DFT results

With scalar-relativistic Hartree-Fock, we obtain for the Be + Mg system (two neutral atoms in free space) (lowest state found, head-on (180° c.m. scattering), c.m. energies) (remark: not checked against measurements) a distance of closest approach (at 1000 eV) of 0.2195 Å and a distance of closest approach (at 3000 eV) of 0.1171 Å.
With r²SCAN+rVV10//rev-vdW-DF2, we obtain for loss of one H from SiH2OC(CF3)(CHC(CF3)(O))* to form SiHOC(CF3)(CHC(CF3)(O))* and H* on iridium (111) (remark: not checked against measurements; a pose with a barely broken bond is lower) a reaction energy (each species adsorbed separately) of -1.15 eV.
Calculations on the loss of one O atom from adsorbed CHCHO to the Rh(211) surface, leaving C2H2* and O* with rev-vdW-DF2 yield a C-O distance in the transition state (breaking bond) of 1.90 Å, a magnitude of the transition state's imaginary frequency (rigid slab) of 469 cm-1, a net Bader charge on the adsorbate in the transition state of -0.81 e and a zero-point correction to the forward barrier of -0.06 eV.
Calculations on the gas-phase dissociative electron attachment e⁻ + Ta(NtBu) → Ta⁻ + NtBu with PBE0-D3(BJ)//ωB97X-D3(BJ) (remark: not checked against measurements; an atom's spin-orbit lowering may be too small) yield a thermochemical threshold energy at 0 K of 5.54 eV.